Li3BiO4 in #13
functional: PBEsol
electron band mass: 0.48 m₀

Rb2MgBr2Cl2 in I4/mmm
functional: HSE06
formation energy: -1.98 eV atom⁻¹

V2W3O12 in #60
functional: r²SCAN
cell volume per atom: 16.7 Å³/atom

In4NAs3 in Pmm2, -0.75% biaxial strain in the (001) plane
functional: PBEsol
mean density of states in a window of roughly ±0.2 eV centred on E_F: 0.057 states/eV per atom
energy relative to the unstrained structure: 0.732 meV per atom
average in-plane stress (tensile positive): -0.581 GPa

Al5NAs3Sb in #8
functional: HSE06
calculated E_g: 0.00 eV

FeRh4AuGa2 in #123, (001) in-plane biaxial strain of +3%, no out-of-plane cell relaxation
functional: PBEsol
energy relative to the unstrained structure: 29.21 meV per atom
average in-plane stress (tensile positive): 10.70 GPa

Nb2Sn3S10 in #12, applied [010]–[100] shear of +3%
functional: r²SCAN+D3(BJ)
mean NN distance: 2.436 Å
minimum first-shell distance around Nb: 2.307 Å
longest center-to-vertex distance in the Nb coordination polyhedron: 2.672 Å

MnFeCo20Cu2 in #38
functional: SevenNet-0 (machine-learned potential)
cell volume per atom: 10.9 Å³/atom

C3Br6 in #2
functional: sX-LDA
calculated E_g: 2.93 eV

Nb4CoPtAl6 in #164, -2.4% equibiaxial strain in (0001)
functional: PBEsol
mean density of states in a window of roughly ±0.4 eV centred on E_F: 0.575 states/eV per atom
energy relative to the unstrained structure: 18.53 meV per atom
average in-plane stress (tensile positive): -8.356 GPa

HfSiC2 in P63mc
functional: B3LYP
calculated E_g^dir: 2.238 eV

KMn2H7 in #65
functional: TM
total magnetic moment per atom: 0.65 μ_B/atom

HfScRu in #47
functional: PBEsol
formation energy: -0.43 eV atom⁻¹

Mn2SnSe4 in #121
functional: DD-r²SCANH
calculated E_g: 1.69 eV

CdGaSbS in #160, -1.5% equibiaxial strain in (11-20)
functional: HSE06
calculated E_g^dir: 0.891 eV

SrCu2SiS4 in #121
functional: LDA
direction-averaged hole mass m_h (harmonic mean): 0.638 m₀